* rhombohedral YInSe3 in R3m, As-on-Se substitution (next to 1 In), 1 of 21 replaced: HSE06+D3(BJ) computed largest E_g near the Fermi energy 1.154 eV, computed energy of the lowest unoccupied state relative to the highest occupied state 0.000 eV
* rhombohedral CsSrBr3 (11-20) in R3c, 4.2 Å slab: DFT-PBEsol mean nearest-neighbor separation 3.031 Å, separation of the film's two opposite outermost atomic planes 2.716 Å, smallest interatomic separation 2.878 Å
* rhombohedral AlN in R3m, P-on-N substitution (site 2 of 5), 1 of 35 replaced: DFT-r2SCAN energy of substitution 4.3 eV
* monoclinic CaAuInGa in C2/m: DFT-HSE06 density of states within about 0.2 eV of the Fermi energy 0.254 states/eV per atom
* orthorhombic UAl4 in Imma: DFT-PBEsol (remark: not the ground state) density of states within about 0.2 eV of the Fermi energy 1.607 states/eV per atom, spin polarisation in the vicinity of the Fermi level 51.35 %, maximum local spin moment 1.692 μ_B
* tetragonal V5B2Ge in I4/mcm, neutral vanadium vacancy (14-fold site), 32-atom simulation cell, with respect to the elemental phases: r2SCAN+rVV10 (remark: doubtful: it includes the strain energy of another functional's geometry) energy of formation 3.7 eV
* HfNb2WN4 in P-6m2, neutral W vacancy, 32-atom cell, from the pure elements: DFT-PBEsol energy of formation -0.8 eV
* tetragonal Rb2CaMgBi2 in P-4m2, neutral Ca-on-Rb antisite, 24-atom simulation cell, with respect to the elemental phases: DFT-r2SCAN energy of formation 0.9 eV